Within r2SCAN+U, orthorhombic PtCrO$_{4}$ (space group Cmmm, orthorhombic) is found to have a total magnetic moment per atom of 0.33 Bohr magnetons per atom. Within r2SCAN, cubic Sr$_{2}$FeCrO$_{6}$ (space group Fm-3m, cubic) is found to have a total magnetic moment per atom of 0.34 Bohr magnetons per atom. trigonal MgBeO$_{2}$ (space group P3$_{1}$21, trigonal) was studied in r2SCAN, where its bulk modulus B equals 170 GPa. Within r2SCAN+rVV10, GaAsO4 (space group P-421m) is found to have a ρ of 6.14 g/cm^3 and a crystal binding energy relative to isolated atoms of 4.60 eV/atom. In experiments on GaAsO4 (hexagonal, P3121), the density is 4.2 g/cm³ (calculated from X-ray cell). Within r2SCAN+rVV10, monoclinic Sc$_{2}$Sn$_{3}$I$_{8}$Br$_{4}$ (space group P2, monoclinic) is found to have a total magnetic moment per atom of 0.00 Bohr magnetons per atom. monoclinic YCu$_{2}$O$_{4}$ (space group C2/c, monoclinic) was studied in r2SCAN, where its total magnetic moment per atom equals 0.00 Bohr magnetons per atom. Within r2SCAN+rVV10, monoclinic AgAuS (space group C2/m, monoclinic) is found to have a ρ of 9.37 g/cm^3 and a crystal binding energy relative to isolated atoms of 3.46 eV/atom. In experiments on AgAuS (petrovskaite), the density is 9.44 g/cm³ (X-ray density). Within r2SCAN+U, Mg2FeRuO6 (space group R32) is found to have a ρ of 4.82 g/cm^3 and a decomposition energy (negative if stable) of 38 meV atom⁻¹.